Computed values

- CdZnSn2Sb4 (space group I-4): r2SCAN+rVV10 modulus of elasticity in shear 23.1 GPa, elastic modulus 59.6 GPa, Poisson ratio (ν) 0.29, D_calc 5.73 g/cm3, inverse volume compressibility 47.3 GPa, universal elastic anisotropy (AU) 0.62